Formula; System; Functional; Remark; Result
amorphous HfO2 with 6.7 OH per nm²; "reaction O-H* + Hf(NMe2)4 → O-Hf(NMe2)3* + HNMe2 (Hf(NMe2)4 = tetrakis(dimethylamido)hafnium) at a full inhibitor layer of pyrrole (bound by pyrrole + OH* → C4H4N* + H2O; 3.3 per nm²), less one molecule per cell,, 1.19 nm² cell, gas at 10 Pa"; transition-state theory on rev-vdW-DF2//r²SCAN+rVV10; "not checked against measurements; one patch of a glass that a learned potential made; the top may be a constrained point on the way into the layer; with estimated vibrations"; "Arrhenius activation energy at 250 °C, relative to the adsorbed state 0.24 eV; decadic logarithm of the rate coefficient in s⁻¹ for reaction out of the adsorbed state at 250 °C 6.7; log10 of the rate constant of the reverse reaction in s⁻¹ at 250 °C 2.6; log10 of the reactive uptake coefficient at 250 °C -4.7"
pristine (100) surface of TiN; "H2 adsorbed on a full inhibitor layer of 1-hexyne (bound by BuCCH → C6H9* + ½ H2; 5.6 per nm²), 1.78 nm² cell"; transition-state theory on r²SCAN+rVV10; "this method missed its lab check on layers' densities and losses; may be too slow, as its settled product isn't used"; "Arrhenius activation energy of molecular desorption at 250 °C 0.23 eV; log10 of the pre-exponential for desorption of the adsorbed molecule without reaction, in s⁻¹, at 250 °C 14.7; log10 k_des (k_des in s⁻¹) for desorption of the intact molecule at 150 °C 12.0; log10 k_des (k_des in s⁻¹) for desorption of the intact molecule at 250 °C 12.5; log10 k_des (k_des in s⁻¹) for desorption of the intact molecule at 350 °C 12.9; log10 k_des (k_des in s⁻¹) for desorption of the intact molecule at 450 °C 13.1"